zinc-blende SiGe, Pt on the Si site, ordered alloy, lowest-energy configuration for each charge state / DD-r2SCAN (remark: the same atoms are lower as another defect; the spin is unsure; not checked against measurements) / lowest eigenvalue of the elastic dipole tensor in charge state 0 (positive for lattice expansion): -3.9 eV / median of the three elastic dipole tensor eigenvalues for the defect with charge 0 (positive when the crystal tends to expand): -3.9 eV / elastic dipole tensor, max. principal value (q = 0, > 0 for expansion): 9.3 eV